Simulation summary

Q: What does RPBE give for Al diffusion along the Σ11 [11̄0] symmetric tilt boundary with a (332) boundary plane in fcc Cu (remark: the same calculation in r2SCAN missed its lab check; may depend on the cell's width)?
A: The activation energy in the easiest direction minus the bulk value is -0.60 eV and the activation energy in the easiest direction minus the bulk value, plus the segregation energy is -0.67 eV.

Q: What does RPBE give for O diffusing along a symmetric Σ5 (310)[001] tilt boundary in BCC molybdenum (remark: the same calculation in r2SCAN missed its lab check; the path in the bulk is nearly flat, and its top is unsure)?
A: The activation energy in the easiest direction minus the bulk value is 0.61 eV.

Task: estimate the DFT-PBEsol result for Cu diffusion along the Σ5 (001) twist GB in fcc Rh (remark: the same calculation in r2SCAN missed its lab check; may depend on the cell's width).
Answer: activation energy in the easiest direction minus the bulk value -1.87 eV and activation energy in the easiest direction minus the bulk value, plus the segregation energy -2.11 eV